Hf$_3$TiIn [Imm2] / DFT (LDA) (remark: doubtful: it includes the strain energy of another functional's geometry) / energy of mixing from Ti4In and Hf4In in the Immm structure: 4.668 meV/atom